First-principles data

Q: What does r2SCAN+D3(BJ) give for AgNO2 in Imm2?
A: The wavenumber of the lowest-lying optical phonon at the Brillouin zone centre (negative if imaginary) is 38.29 cm-1.